Calculated properties

At the LDA level, the (0 0 1) surface plane of monoclinic AgCuF4 (P2_1/c, #14) (slab thickness = 8.0 Å) shows a specific surface energy of 0.30 J m⁻².
According to PBEsol, the (1 1 0) surface plane of zinc-blende AlP (slab thickness = 9.7 Å) has a specific surface energy of 0.99 J m⁻².
According to MACE-MPA-0 (machine-learned potential), the (10-10) surface plane of hexagonal InGaBiI (P6_3mc, #186) (slab thickness = 4.4 Å) has a specific surface energy of 0.11 J m⁻².
According to PBE, the (1 1 0) surface plane of cubic HgLi3 (Fm-3m, #225) (slab thickness = 4.6 Å) has a specific surface energy of 0.56 J m⁻².
According to PBE, the (100) surface of TaWN2 (Imm2) (5.8 Å film) has a specific surface energy of 2.31 J m⁻².
According to SevenNet-0 (machine-learned potential), the (0 1 0) surface plane of orthorhombic Zr3CN2 (Immm, #71) (slab thickness = 9.3 Å) has a specific surface energy of 1.31 J m⁻².
According to r²SCAN, the (001) surface of cotunnite HfO2 (Pnma) (13.0 Å film) has a specific surface energy of 1.28 J m⁻².
According to CHGNet 0.3.0+D3(BJ) (machine-learned potential), the (0 0 1) surface plane of B20 RhSi (slab thickness = 9.4 Å) has a specific surface energy of 1.28 J m⁻².